Q: What does r2SCAN+rVV10 give for TaF5 adsorbed on bare C54-TiSi2(001) (coverage 0.64 per nm², reacted: split into TaF4 (on Si and Ti) and F (on Ti), 1 Ta-F bond opened) (remark: not checked against measurements; the thin slab distorts; counts from the monomer, though the vapour can be largely dimers; the surface is metastable, as it has a lower form; other products may be lower)?
A: The reaction energy for chemisorption from the gas, with reaction at the surface (negative = exothermic) is -3.71 eV.

Task: estimate the r2SCAN+rVV10 result for a nonpolar o-phase (Pbcn) ZrO₂ (100) film with 6 layers of metal ions and vacuum on both sides (hkl for a 5.0 × 5.6 × 5.2 Å cell, adsorbate-free, in-plane cell optimized, areas quoted as cleaved) (remark: not checked against measurements; the Pbcn crystal isn't quite a minimum; the film left that phase as it relaxed, and what it became depends on the search).
Answer: mean cation Bader charge QB in cation layer 1 from the higher-vacuum-level side 2.61 e, mean cation Bader charge QB in cation layer 2 from the higher-vacuum-level side 2.66 e, mean cation Bader charge QB in cation layer 3 from the higher-vacuum-level side 2.68 e, mean cation Bader charge QB in cation layer 4 from the higher-vacuum-level side 2.68 e, mean cation Bader charge QB in cation layer 5 from the higher-vacuum-level side 2.67 e and mean cation Bader charge QB in cation layer 6 from the higher-vacuum-level side 2.58 e

Task: estimate the PBE0-D3(BJ)//ωB97X-D3(BJ) result for gaseous RhCp(CO)(PMe3) (name: carbonyl(cyclopentadienyl)(trimethylphosphine)rhodium) (remark: not checked against measurements; the ion is at best metastable).
Answer: vertical detachment energy (VDE) of the anion 0.71 eV

Q: What does HSE06 on r2SCAN geometries give for an O atom (bonded to 2 In and 1 Zn; 2.86 Å from the defect) at an O vacancy (charge 0; the missing O was bonded to 1 In, 1 Ga and 2 Zn; nearest metals Ga at 1.6 Å, Zn at 1.7 Å, In at 2.4 Å, Zn at 2.6 Å and Zn at 3.3 Å) in amorphous mixed oxide of indium, gallium and zinc in the atomic proportions 1:1:4 (remark: such values missed their lab check; a learned potential made the glass)?
A: The nuclear quadrupole coupling constant C_Q of ¹⁷O is 5.51 MHz.

Q: What does r2SCAN give for S trapped at a vacancy of Si in NiSi (Pnma) (S next to 6 Ni and 2 Si)?
A: The minimum S-Ni distance is 2.19 Å, the minimum S-Si distance is 2.76 Å and the S offset from the closest perfect-lattice Si position (a vacancy) is 0.08 Å.

Q: What does transition-state theory on rev-vdW-DF2//r2SCAN+rVV10 give for the reaction O-H* + GaMe3 → O-GaMe2* + CH4 (GaMe3 = trimethylgallium) at a full inhibitor layer of (dimethylamino)trimethylsilane (bound by SiMe3(NMe2) + H* → SiC3H9* + C2H7N; 2.7 per nm²) on OH-terminated amorphous Al₂O₃ (7.2 OH nm⁻²) (1.11 nm² supercell, gas pressure 10 Pa) (remark: not checked against measurements; one patch of a glass that a learned potential made; the slab has a lower form; with estimated vibrations)?
A: The log10 of net reaction events per site per second at 150 °C, disregarding competing reactions is -7.5, the log10 of net reaction events per site per second at 250 °C, disregarding competing reactions is -6.5 and the log10 of net reaction events per site per second at 350 °C, disregarding competing reactions is -5.7.

Q: What does r2SCAN ΔSCF on r2SCAN+rVV10 geometries give for a C atom (in C2H5; bonded to 3 H and C) of reacted GaEt3 (split into C4H10FGa (with F from the slab, with no bond to the surface) and C2H5 (on Si)) on F-terminated Si(100)-(2×1) (one F per dimer atom) (0.85 nm⁻² coverage) (remark: not checked against measurements; other products may be lower)?
A: The C 1s chemical shift ΔEb against C with 3 H and one C as neighbours in triethylgallium vapour is 0.20 eV, the initial-state part of the C 1s shift (relative to C bonded to 3 H and C in gaseous GaEt3) is 1.66 eV and the final-state (screening) part of the C 1s shift (relative to C bonded to 3 H and C in gaseous GaEt3) is -1.46 eV.

Task: estimate the HSE06 result for Ge on the Mg site (Ge_Mg) in MgO (magnesia) (Fm3̄m) (uncharged).
Answer: isotropic on-site force constant of Ge 11.2 eV/Å²

Task: estimate the PBEsol result for V_Mo-mediated Mg_Mo diffusion in bcc molybdenum (path: the lowest for long-range travel) (remark: a rival form or path lies close; this method missed its lab check).
Answer: pressure derivative of the migration barrier, dE_m/dP -0.1 Å3, dE_m/dε for in-plane biaxial strain, (110) plane (ε > 0 in tension, min. over orientations) -49 meV/%, highest slope of migration energy vs. tensile biaxial strain in the (110) plane among hop orientations 64 meV/%, (∂Em/∂ε)_min over orientations, uniaxial stress along [100], tension positive -3 meV/% and maximum strain derivative of the migration barrier over orientations, uniaxial stress along [100] (tensile strain positive) 8 meV/%

Task: estimate the r2SCAN + harmonic transition-state theory result for regular Zn-O bond near the a-HfO₂/a-In₃GaZn₂O₈ interface (0.9 Å into the amorphous HfO2 from interface 1, total charge 0, reaction: Zn-O + H2 → Zn-H + H-O) (remark: one path at one site in one model; the bonds that change differ from those named; only H's modes are counted; no tunnelling; not checked against measurements).
Answer: forward H/D kinetic isotope effect at 125 °C 3.5, forward H/D kinetic isotope effect at 400 °C 2.5, factor by which the reverse reaction is faster with hydrogen than with deuterium at 125 °C 4.7 and factor by which the reverse reaction is faster with hydrogen than with deuterium at 400 °C 2.6

Task: estimate the r2SCAN ΔSCF on r2SCAN+rVV10 geometries result for an F atom (bonded to C, and to Ti of the surface; one of 2 alike) of intact adsorbed hexafluorobutadiene on clean TiN(100) slab (0.86 nm⁻² coverage) (remark: not checked against measurements; partly dissociated, with a bond stretched by over 18%; at best metastable, as a reacted form is lower).
Answer: F 1s binding energy plus the adsorbate-free surface's work function, minus the 1s binding energy of F bonded to C in gaseous C₄F₆ at 1.31 Å from its heavy neighbor -6.58 eV, initial-state part of the F 1s shift (relative to F bonded to C in gaseous C4F6, 1.31 Å from its heavy neighbour, after adding the adsorbate-free surface's work function) -3.10 eV and final-state (screening) part of the F 1s shift (relative to F bonded to C in gaseous C4F6, 1.31 Å from its heavy neighbour, after adding the adsorbate-free surface's work function) -3.48 eV

Task: estimate the PBE0-D3(BJ)//ωB97X-D3(BJ) result for the RhCl(CO)···SiH₂Cl₂ precursor complex on the gas-phase oxidative-addition pathway to Rh(SiH₂Cl)Cl₂(CO) (spin triplet) (remark: not checked against measurements).
Answer: H − H(separated reactants) at 298 K -38.4 kJ/mol